Calculated properties

Task: estimate the r2SCAN meta-GGA result for LaTa₃O₉ [Pnma].
Answer: square root of the per-axis mean-square displacement (MSD) of La at 298 K 0.080 Å, square root of the per-axis mean-square displacement (MSD) of Ta at 298 K 0.061 Å and square root of the per-axis mean-square displacement (MSD) of O at 298 K 0.081 Å

Q: What does r2SCAN meta-GGA give for Ti₈C₅ [R3̄m]?
A: The square root of the per-axis mean-square displacement (MSD) of Ti at 298 K is 0.056 Å and the square root of the per-axis mean-square displacement (MSD) of C at 298 K is 0.063 Å.

Task: estimate the r2SCAN meta-GGA result for ZrVO₄F [C2/m].
Answer: square root of the per-axis mean-square displacement (MSD) of Zr at 298 K 0.071 Å, square root of the per-axis mean-square displacement (MSD) of V at 298 K 0.069 Å, square root of the per-axis mean-square displacement (MSD) of O at 298 K 0.105 Å and square root of the per-axis mean-square displacement (MSD) of F at 298 K 0.119 Å

Q: What does r2SCAN meta-GGA give for MgBeO₂ [Pna2₁]?
A: The square root of the per-axis mean-square displacement (MSD) of Mg at 298 K is 0.075 Å, the square root of the per-axis mean-square displacement (MSD) of Be at 298 K is 0.072 Å and the square root of the per-axis mean-square displacement (MSD) of O at 298 K is 0.070 Å.

Task: estimate the r2SCAN meta-GGA result for Nd2RhSi3 [P6/mmm].
Answer: square root of the per-axis mean-square displacement (MSD) of Nd at 298 K 0.076 Å, square root of the per-axis mean-square displacement (MSD) of Rh at 298 K 0.077 Å and square root of the per-axis mean-square displacement (MSD) of Si at 298 K 0.077 Å

Task: estimate the r2SCAN+rVV10 result for KGdS₂ [R3̄m].
Answer: square root of the per-axis mean-square displacement (MSD) of K at 298 K 0.118 Å, square root of the per-axis mean-square displacement (MSD) of Gd at 298 K 0.083 Å and square root of the per-axis mean-square displacement (MSD) of S at 298 K 0.089 Å

Task: estimate the r2SCAN meta-GGA result for Pr₂SiO₄Te [Pbcm].
Answer: square root of the per-axis mean-square displacement (MSD) of Pr at 298 K 0.076 Å, square root of the per-axis mean-square displacement (MSD) of Si at 298 K 0.064 Å, square root of the per-axis mean-square displacement (MSD) of O at 298 K 0.080 Å and square root of the per-axis mean-square displacement (MSD) of Te at 298 K 0.087 Å

Task: estimate the r2SCAN meta-GGA result for Heusler Ru₂MnSi.
Answer: square root of the per-axis mean-square displacement (MSD) of Ru at 298 K 0.055 Å, square root of the per-axis mean-square displacement (MSD) of Mn at 298 K 0.056 Å and square root of the per-axis mean-square displacement (MSD) of Si at 298 K 0.065 Å